Computed values

* GaAs (gallium arsenide) [F-43m], Ga-site Ge impurity at the Lomer edge dislocation with As core, Burgers vector 1/2⟨110⟩, line along ⟨110⟩, glide plane (001), core structure: 5/7 ring, one defect per 16.0 Å of line: HSE06 on r2SCAN geometries (remark: the same calculation in r2SCAN missed its lab check in Si; includes the potential of a charged line, which depends on the cell; the crystal between the cell's cores is strongly sheared) Eb to the dislocation (q = +1, Eb > 0 attractive) 0.05 eV
* IrSi [Pnma], V on Si's site: RPBE on r2SCAN geometries (remark: not checked against measurements) dissolution energy of V with elemental bulk V and Si as reference states 1.24 eV
* am-HfO2 with a surface OH concentration of 6.7 per nm², C atom (in C12H33HfN4; bonded to 3 H and C; one of 4 alike) of reacted Hf(NEtMe)4 (turned into C12H33HfN4 (with H from the slab, on O)), coverage 0.42 × 10¹⁴ cm⁻²: r2SCAN ΔSCF on r2SCAN+rVV10 geometries (remark: its lab check passed, but had no case like this; one small patch, and a learned potential made the glass; other products may be lower) C 1s BE (vs. E_vac of the adsorbate-free surface, one-point calibration to experiment) 289.36 eV
* gaseous Ga(O2CH)3, name: tris(formato)gallium: G0W0@ωB97X-D3(BJ)//ωB97X-D3(BJ) negative of the energy of occupied level 1 relative to vacuum, counted from the highest, degenerate levels grouped 11.8 eV
* a-In–Ga–Zn–O with cation ratio In:Ga:Zn = 3:1:1, Zn atom (bonded to 4 O; 3.32 Å from the defect) at an O vacancy with one H 2.1 Å away (charge -1; as H on metal; the missing O was bonded to 1 In and 3 Zn; the metals nearest to the vacant site are Zn at 1.6 Å, Zn at 1.9 Å, In at 2.0 Å, Zn at 2.7 Å and Zn at 3.3 Å): LAK on r2SCAN geometries (remark: such values missed their lab check; a learned potential made the glass; it may ionize in a larger cell; metals trap two of the electrons, and in HSE06 such forms are almost never as stable as charge +1) C_Q (e²qQ/h) of ⁶⁷Zn -12.7 MHz
* Ge(111), with one Cl on each top Ge atom, after adsorbing 21.7 O per nm², reaction O(g) → O(surface), 1.25 nm² cell: rev-vdW-DF2//r2SCAN+rVV10 (remark: r2SCAN+rVV10 missed its lab check on metals; a rebuilt layer, which a real surface needn't reach) integral reaction energy at this coverage, averaged from zero coverage -5.45 eV
* Mo(CH2CHCH2)Cp(CO)2 adsorbed on Mo(110) precovered with 9.1 O per nm², 1.75 nm² cell: RPBE//rev-vdW-DF2 (remark: the same calculation in rev-vdW-DF2 missed its lab check on clean surfaces) energy of adsorption (negative = exothermic) -0.11 eV
* Ge-Si bond oxidation of the SiGe model cluster GeH(SiH3)2-SiH3 by aqueous peroxyacetic acid/HF, extra explicit H2O: 3, etchant: 1 M and preassociated, oxidation: single-step: ωB97M-V/C-PCM//B3LYP-D4 (remark: this method missed its lab check; ωB97M-V's barriers for Ge and SiGe are far above those from measured etch rates) Gibbs free energy barrier at 25 °C (largest rise from the reactants or any preceding minimum) 128.5 kJ/mol, decadic logarithm of the Eyring–Polanyi rate per bond in s⁻¹ at 25 °C with the pre-formed etchant complex at 1 mol dm⁻³ -9.7
* hydroxylated wurtzite ZnO(10-10), with 3.0 terminal OH, 3.0 bridging OH and 3.0 H2O per nm², reaction O-H* + WF6 → O-WF5* + HF (first ligand exchange), 1.34 nm² cell: rev-vdW-DF2//r2SCAN+rVV10 (remark: not checked against measurements; other bonds change too) adsorption energy of the reactant before it reacts (negative values mean binding) -1.36 eV, overall reaction energy, from separated reactants to separated products -0.46 eV, ΔE_rxn from the separated reactants to the adsorbed products, prior to desorption -1.01 eV, product desorption energy 0.55 eV
* Pt2Al3 [P-3m1], freestanding [2-1-10]-oriented nanowire, 1.18 nm in diameter,, longitudinal transport at 300 K, one 29-atom Al17Pt12 unit per period: PBEsol on rescaled r2SCAN geometries (remark: not checked against measurements; partly reconstructed from the ideal cut) ballistic Landauer conductance 5.60 G₀, ballistic electrical conductance divided by cross-section area 0.396 ×10¹⁵ S/m², ballistic conductance per unit area relative to bulk 0.817, conductivity relative to bulk at the same constant relaxation time 0.383
* perovskite SrTiO3 with 4 Ba for Sr in 8 formula units, one quasi-random cell, (110) film at 0% biaxial strain, space group Cc: r2SCAN+rVV10 (remark: not checked against measurements; for one orientation of the dopants) greatest distance of any O atom from its ideal site 0.06 Å
* β-Si3N4 [P63/m], Cd on Si's site, charge -1, spin 1/2, about Cs symmetry, nucleus: N with 3 Si at 1.72 to 1.74 Å, 2.73 Å from the atom with the most spin, mean of 2 alike: HSE ¹⁴N principal hyperfine coupling constant (smallest in magnitude) 0.02 MHz, intermediate-magnitude principal value of the ¹⁴N hyperfine tensor 0.03 MHz, A(¹⁴N) principal value (largest in magnitude) 4.66 MHz, core spin-polarisation contribution to the ¹⁴N Fermi contact term -1.33 MHz
* reaction MoH2Cp2(g) + 7 NH3(g) → MoN(s) + 2 C2H2(g) + 6 HCN(g) + 23/2 H2(g): RPBE//rev-vdW-DF2 (remark: this method missed its lab check, putting depositions too far uphill) E_elec(products) − E_elec(reactants) 15.52 eV, reaction free energy at 200 °C with each gas at 1 bar 5.39 eV, reaction free energy at 300 °C with each gas at 1 bar 3.82 eV, reaction free energy at 400 °C with each gas at 1 bar 2.22 eV
* InAlP2 (space group P-4m2) in which Be replaces 6.25% of the In atoms (6.8×10²⁰ cm⁻³), ordered alloy supercell, periodic charge-neutral doping, pristine r2SCAN lattice constants, SOC not included: TASK on r2SCAN geometries (remark: not checked against measurements) free-hole density normalized to the dopant density (p/N_dop) 1
* a-In–Ga–Zn–O with cation ratio In:Ga:Zn = 1:2:1, O atom (of a hydroxyl; neighbours Ga at 1.89 Å (which has 5 O), Ga at 2.05 Å (5 O); H at 1.001 Å; 1.0 Å from the defect) at interstitial H (charge +1; as a hydroxyl; nearest metals Ga at 2.4 Å, Ga at 2.4 Å, Zn at 2.6 Å, Zn at 2.7 Å and In at 2.8 Å), broadening of 1 eV, energy axis shifted so the ZnO peak matches experiment: LAK with a full core hole on r2SCAN geometries (remark: such values missed their lab check; a learned potential made the glass) onset energy of the oxygen K-edge NEXAFS spectrum at the 0.25 Mb level 533.83 eV, normalized first moment of the O K-edge XAS spectrum over 528–548 eV 539.49 eV, energy of the 1st of 2 peaks in the oxygen K-edge X-ray absorption spectrum 535.6 eV, O K-edge absorption peak energy (2nd of 2 peaks) 539.4 eV
* α-quartz SiO2 [P3221], Ge on Si's site next to S on O's site, charge -1, spin 1/2, about C1 symmetry, nucleus: O with 1 Si at 1.58 Å and 1 Ge at 1.82 Å, 1.82 Å from the atom with the most spin: PBEsol on HSE06 geometries (remark: a lower, rearranged state exists) isotropic hyperfine interaction with the oxygen-17 nucleus -35.1 MHz, electron–nuclear dipolar coupling constant T for ¹⁷O (A∥ = A_iso + 2T) -2.49 MHz, ¹⁷O quadrupole coupling constant -5.65 MHz, ∫(ρ↑ − ρ↓) dV over the atom's Voronoi cell 0.018 electrons
* uncoated TiN(100) substrate, ordered monolayer of the alcohol C18H38O (R-OH → RO* + ½ H2, R = octadecyl), molecules packed at 3.74 per nm², 1 to a cell: optB88-vdW on rev-vdW-DF2 geometries (remark: not checked against measurements) reaction energy per molecule relative to the uncoated surface and gas-phase molecules (negative = favorable) -3.49 eV
* Cl-terminated Si(100)-(2×1) (one Cl per dimer atom), surface Si atom (bonded to 3 Si, and to C of the adsorbate; 1.9 Å below the adsorbate-free surface's top heavy atom) beside reacted C2H2 (turned into C2H2Cl (with Cl from the slab, on Si)), coverage 0.85 × 10¹⁴ cm⁻²: HSE06 ΔSCF on r2SCAN+rVV10 geometries (remark: other products may be lower) Si 2p3/2 BE (vs. E_vac of the adsorbate-free surface, one-point calibration to experiment) 105.26 eV, Si 2p3/2 BE shift from the substrate signal 0.19 eV
* oxygen vacancy (V_O) close to the interface between amorphous HfO2 and amorphous SiO2 (model 2), 1.8 Å into the amorphous HfO2 from interface 1, total charge 0, reaction: among the atoms of the O vacancy + H2, a step that breaks Hf-O, Hf-O, Hf-H, Hf-H, Hf-O and Hf-O and forms Hf-H, Hf-H, Hf-O and Hf-H: RPBE (remark: one path at one site in one model; not checked against measurements) energy change from the isolated neutral site and gaseous H2 to the initial state -0.46 eV, relative energy of the final state (zero: separated neutral site and H2 gas molecule) -1.04 eV
* monolayer In2SSe2 in the α-In2Se3 structure with atomic sequence Se–In–S–In–Se from bottom to top, in a form with sixfold metals and the middle anion off-centre, on its own relaxed lattice: r2SCAN+rVV10 (remark: not checked against measurements) total energy referenced to the polar state 27.70 meV per 5-atom cell
* Ni [Fm-3m], in shear on (111) along [1-10], other stresses relaxed: GGA-PBEsol shear-induced dilatation at 15.8% shear strain 0.7 %, shear-induced dilatation at 17.5% shear strain 0.8 %
* reaction SiH2Cl2* → SiH2Cl* + Cl* on Si-terminated PtSi(011) (axes b < a < c) precovered with 6.3 Cl per nm², simulation cell of 1.58 nm² in the surface plane: harmonic transition-state theory on RPBE//rev-vdW-DF2 (remark: the surface itself rearranges; the barrier may be too high, as the path starts above the reactants' lowest state; the layer rearranges into a higher form than its reference, and a lower one may exist; the reactant is unbound in this method, so this means little) log10(kf/s⁻¹) at 200 °C -22.7, log10(kf/s⁻¹) at 300 °C -16.7, log10(kf/s⁻¹) at 400 °C -12.5
* a-In-Zn-O (cation ratio In:Zn = 1:5), O atom (bonded to 2 In and 2 Zn at 1.99 to 2.19 Å), undefected host, quenched structure no. 5: LAK on r2SCAN geometries (remark: such values missed their lab check; a learned potential made the glass) C_Q(¹⁷O) 2.12 MHz
* O impurity at the fcc Ir Σ9 (221)[1-10] symmetric tilt GB, substitutional at Ir site, 1.13 solute atoms/nm²: r²SCAN closest O-Ir approach 2.02 Å, Bader charge of the O solute -0.82 e, Δδn (normal expansion, relative to clean GB) -0.01 Å